Simulation summary

transition-state theory on rev-vdW-DF2//r2SCAN+rVV10 run on stepped 4H-SiC(0001) surface with bilayer steps, H-terminated except at the reaction site, reaction SiH4(g) → SiH3* + H* (dissociative adsorption) at two neighbouring atoms of a step's edge (bare C and bare C), 2.62 nm² surface cell (remark: r2SCAN+rVV10 missed its lab check on barriers; a spin crossing wasn't calculated; its electronic state is in doubt) finished: log10 r (r in s⁻¹ per free site), from the gas phase at 1 Torr and 1100 °C = 4.5, log10 r (r in s⁻¹ per free site), from the gas phase at 1 Torr and 1350 °C = 4.6
GGA-PBEsol run on Y-doped wurtzite GaN with Y on 8.33% of cation sites, film orientation (0001), +3% biaxial strain, Ga44Y4N48 simulation cell, one quasi-random structure (remark: not checked against measurements) finished: v_L along c at constant D = 7.11 km s⁻¹
r2SCAN+rVV10//rev-vdW-DF2 run on the reaction AlI* → Al* + I* on Al/Ni-terminated NiAl(110) precovered with 3.2 I per nm², 0.94 nm² cell (remark: this method puts whole depositions too far uphill) finished: energy of reaction with all species adsorbed separately = 0.64 eV
r2SCAN+rVV10 run on GaMe3 adsorbed on hydroxylated monoclinic HfO2(001), with 7.6 bridging OH per nm², associative (non-dissociative) adsorption at 0.95 nm⁻² (remark: not checked against measurements) finished: adsorption energy (negative if bound) = -1.18 eV
r2SCAN+rVV10 run on BuSH adsorbed on amorphous SiO2 with 4.1 F per nm², associative (non-dissociative) adsorption at 0.69 nm⁻² (remark: one small patch, and a learned potential made the glass; the surface is metastable, as it has a lower form) finished: smallest interatomic distance between non-bonded adsorbate S and surface O atoms = 3.12 Å
HSE run on InGaZnO4 (P2/m), chromium replacing gallium (CrGa), Ga and Zn ordered in rows, charge +2, spin 1/2, about Cs symmetry, nucleus: In with 6 O at 2.14 to 2.40 Å, 3.61 Å from the atom with the most spin (remark: the isotropic part lacks core polarization) finished: ¹¹⁵In HFC tensor principal value closest to zero = 14.6 MHz, ¹¹⁵In A-tensor principal component (middle in magnitude) = 14.6 MHz, principal ¹¹⁵In hyperfine coupling constant of largest magnitude = 15.4 MHz
HSE06 ΔSCF on r2SCAN+rVV10 geometries run on surface-hydroxylated m-ZrO2(-111) (4.5 OH_br/nm²), surface Zr atom (bonded to 6 O, and to O of the adsorbate; 1.5 Å below the adsorbate-free surface's top heavy atom; one of 2 alike) beside intact adsorbed RuO4, adsorbed at an areal density of 0.75/nm² (remark: its lab check passed, but had no case like this; its calibration, in a metal, may not carry over; a bond of the surface opens; less sure for a transition metal in a compound) finished: E_B(Zr 3d5/2) (adsorbate-free surface E_vac = 0, calibrated to one experimental line) = 186.10 eV
harmonic transition-state theory on r2SCAN+rVV10//rev-vdW-DF2 run on the reaction SiCl3N(CH3)2* → SiCl2N(CH3)2* + Cl* on Si-terminated tetragonal MoSi2(112) (remark: the same calculation in rev-vdW-DF2 missed its lab check on barriers; the saddle is mainly another motion than the bond's breaking) finished: log10 of the forward rate constant in s⁻¹ at 200 °C = 3.5, log10 of the forward rate constant in s⁻¹ at 300 °C = 5.0, log10 of the forward rate constant in s⁻¹ at 400 °C = 6.1, log10 k_b (s⁻¹ per site, unit coverages) at 300 °C = -7.6, log₁₀ of the surface reaction probability per collision from the gas phase at 300 °C = -4.9
harmonic transition-state theory on r2SCAN+rVV10//rev-vdW-DF2 run on reaction IrCp(CO)2* + H* → Ir(CO)2* + CpH* on Ir(111) (remark: the same calculation in rev-vdW-DF2 missed its lab check on barriers; the saddle is only one stage's, and another may be higher; a lower path, on which other bonds change too, may exist; DFT didn't follow the whole path) finished: log10 of the forward rate constant in s⁻¹ at 200 °C, per site at unit coverages = -0.6, log10 of the forward rate constant in s⁻¹ at 300 °C, per site at unit coverages = 1.9, log10 of the forward rate constant in s⁻¹ at 400 °C, per site at unit coverages = 3.6, log10 k_b (s⁻¹ per site, unit coverages) at 300 °C = 4.4
ωB97M-V//ωB97X-D3(BJ) run on gaseous MnI, name: manganese monoiodide finished: Mn 4s weight in the hole orbital created by vertical ionization = 63 %, I 5p weight in the hole orbital created by vertical ionization = 23 %, share of the vertical-ionization hole orbital not accounted for by the isolated atoms' occupied shells = 11 %, r.m.s. radius of the orbital that loses an electron on vertical ionisation = 2.1 Å
r2SCAN+rVV10 run on Ge(100)-(2×1) passivated with one Cl per dimer atom (two per dimer), etch step (*Ge)GeCl3 → *GeCl + GeCl2(g) (GeCl2 leaving; once the site has reacted with 2 HCl), 1.28 nm² surface cell (remark: not checked against measurements; includes the strain of a crowded layer) finished: reaction energy to the adsorbed products, before desorption = 0.22 eV
r²SCAN run on cubic GaAs, rhenium replacing gallium (ReGa), total magnetic moment 1 μB for q = +1 and 0 μB for q = 0 (remark: from an extrapolated curve; such barriers missed their lab check, and real ones can be far lower) finished: classical hole-capture energy barrier from the crossing of the configuration-coordinate curves, initial charge 0 = 0.02 eV